Q: What does rev-vdW-DF2 give for the dissociation of adsorbed CH3CCHC into adsorbed CH2CCHC and H on Ir(100) (remark: this method missed its lab check)?
A: The activation energy from the adsorbed reactant is 0.72 eV.

Task: estimate the rev-vdW-DF2 result for the reaction RuCl2(CO)3* → RuCl(CO)3* + Cl* on Ru(0001) precovered with 7.9 NH per nm² (1.02 nm² cell) (remark: this method missed its lab check on clean surfaces' barriers; the layer rearranges into a higher form than its reference, and a lower one may exist; the barrier may be too high, as the path starts above the reactants' lowest state).
Answer: activation energy from the adsorbed reactant 0.71 eV

Q: What does optB88-vdW//rev-vdW-DF2 give for bond cleavage in CH3CH2OH* yielding CH3CH2O* and H* on the (111) facet of Rh after preadsorption of 1.9 C5H4Et per nm² (1.57 nm² of surface per periodic cell) (remark: the same calculation in rev-vdW-DF2 missed its lab check on clean surfaces' barriers)?
A: The activation energy from the adsorbed reactant is 0.65 eV and the reverse Ea relative to isolated adsorbed products is 0.76 eV.

Q: What does RPBE//rev-vdW-DF2 give for the reaction SiHCl3* → SiHCl2* + Cl* on Si-terminated CoSi2(111) precovered with 1.8 PF3 per nm² (1.12 nm² cell) (remark: the reactant is unbound in this method, so this means little)?
A: The activation energy from the adsorbed reactant is 1.50 eV.